First-principles data

[PBEsol] RbLaO2 (R-3m), on the lattice of KLaO2: nearest-neighbor distance averaged over all atoms = 2.536 angstrom, average distance from the Rb site to its 6 nearest neighbors = 2.879 angstrom
[HSE06] TiPtHg intermetallic (P4/nmm), +3.6% shear, axes [100] and [001]: computed energy gap = 0.0 eV
[r2SCAN+SOC] lanthanum phosphide (La₂P) (I4₁/amd): computed energy gap = 0.0 eV
[HSE06] GePb₂Te₃ (P-3m1): wavenumber of the lowest-lying optical phonon at the Brillouin zone centre (negative if imaginary) = -53.11 1/cm